Ru in P63/mmc, in shear on (11-22) along [-1-123], other stresses relaxed
functional: r2SCAN meta-GGA
remark: past the first instability in r2SCAN
d(Ru–Ru) (most elongated Ru–Ru bond, shear strain γ = 10.5%): 2.779 angstrom
d(Ru–Ru) (most elongated Ru–Ru bond, shear strain γ = 12.2%): 2.812 angstrom
d(Ru–Ru) (most elongated Ru–Ru bond, shear strain γ = 14%): 2.847 angstrom
d(Ru–Ru) (most elongated Ru–Ru bond, shear strain γ = 15.1%): 2.875 angstrom
d(Ru–Ru) (most elongated Ru–Ru bond, shear strain γ = 16.3%): 2.904 angstrom
d(Ru–Ru) (most elongated Ru–Ru bond, shear strain γ = 17.5%): 2.936 angstrom